Crystal, Space group, Method, Result
orthorhombic intermetallic CaCu5Al7, #44, r2SCAN, Re εr at 633 nm wavelength -2.7; absorptive part ε2 of the complex permittivity for 633 nm light 32
YTeBr, Pmmn, r²SCAN+rVV10, mh* along a 0.25 m₀; effective hole mass parallel to b 0.58 m₀; c-axis hole effective mass 16 m₀
orthorhombic potassium gallium antimonide KGaSb4, #62, r²SCAN+rVV10, electron effective mass 0.14 m₀
HfNi15Al4, P4/mmm, r2SCAN, μ_Hf -0.04 μB